DFT results

Compound; Space group; Case; Functional; V/N [Å^3/atom]
BiCuSeO; P4/nmm, No. 129; (110) in-plane biaxial strain of -2%; PBEsol; 16.5